First-principles data

| crystal | space group | functional | remark | formation energy [eV per atom] |
|---|---|---|---|---|
| NbMo | Cmmm | PBE+D2 | - | -0.08 |
| NbBSi2 | R3m | GGA-PBE | - | 0.09 |
| PbSnO2Te | I4mm | r²SCAN | doubtful: it includes the strain energy of another functional's geometry | -0.96 |
| Pt2Pd2GeSi | Cm | SevenNet-l3i5 (machine-learned potential) | doubtful | -0.57 |
| In2GaAs3 | Cm | MACE-MPA-0 (machine-learned potential) | - | -0.26 |
| Ba2TiSnO6 | Fm-3m | GGA-PBE | - | -2.67 |
| MgLiBi | P4/nmm | GGA-PBEsol | - | -0.40 |
| CuAu-I-type Ga2AsSb | - | RPBE+D3 | - | -0.24 |